Calculated properties

CH3CH(CH3)OH on O-precovered Ru(0001) (9.8 O/nm²), slab cell with a surface area of 1.02 nm² by rev-vdW-DF2 (remark: this method missed its lab check on clean surfaces) → adsorption energy, with more negative values meaning stronger binding -1.23 eV, coverage-induced change in adsorption energy from the clean surface (positive if weaker) -0.32 eV